Calculated properties

La3P2S (P-3m1, trigonal), (11-20) surface plane, slab thickness = 8.4 Å by r2SCAN => surface energy 1.2 J m⁻²
Au2Ga2Sb (P6_3/mmc, hexagonal), (0001) surface plane, slab thickness = 19.2 Å by r2SCAN => surface energy 0.6 J m⁻²
La3Si2C2 (I4/mmm), (100) surface, 7.6 Å film by HSE06 (remark: doubtful: it includes the strain energy of another functional's geometry) => surface energy 1.2 J m⁻²
AgCl6InRb (C2, monoclinic), (100) surface plane, slab thickness = 10.4 Å by PBEsol => surface energy 0.1 J m⁻²
Hg3SSe2 (Cc, monoclinic), (010) surface plane, slab thickness = 12.8 Å by r2SCAN => surface energy 0.2 J m⁻²
CrHfN3Ti (P3m1, trigonal), (11-20) surface plane, slab thickness = 9.2 Å by MACE-MPA-0 (machine-learned potential) (remark: not the ground state) => surface energy 2.2 J m⁻²
Ag2BaGa4Pd (R-3m, rhombohedral), (10-10) surface plane, slab thickness = 5.1 Å by r²SCAN+D3(BJ)-ATM => surface energy 0.9 J m⁻²
rock-salt strontium sulfide, (001) surface plane, slab thickness = 14.9 Å by PBEsol => surface energy 0.4 J m⁻²
CaIr4Si2 (P4_2/mnm, tetragonal), (001) surface plane, slab thickness = 7.6 Å by r2SCAN => surface energy 2.3 J m⁻²
TiAu4 (I4/m), (100) surface, 6.5 Å film by r²SCAN+SOC (remark: doubtful: it includes the strain energy of another functional's geometry) => surface energy 1.7 J m⁻²
CsPb2F5 (I4/mmm), (100) surface, 11.8 Å film by r2SCAN (remark: doubtful: the cell's symmetry or starting geometry may have kept it from a lower structure) => surface energy 0.3 J m⁻²
Ga4Sr3 (Immm, orthorhombic), (100) surface plane, slab thickness = 8.6 Å by HSE06 (remark: doubtful: it includes the strain energy of another functional's geometry) => surface energy 0.8 J m⁻²
CoGaMn (I4mm, tetragonal), (110) surface plane, slab thickness = 8.3 Å by PET-OMat-S (machine-learned potential) => surface energy 1.3 J m⁻²
Fe2Y5 (C2/c, monoclinic), (001) surface plane, slab thickness = 10.3 Å by r2SCAN => surface energy 1.3 J m⁻²
Cs2I4Te (I4/mmm, tetragonal), (101) surface plane, slab thickness = 6.4 Å by HISS (remark: doubtful: it includes the strain energy of another functional's geometry) => surface energy 0.1 J m⁻²
Ta5WC6 (C2/m), (100) surface, 14.1 Å film by MACE-MPA-0 (machine-learned potential) => surface energy 2.6 J m⁻²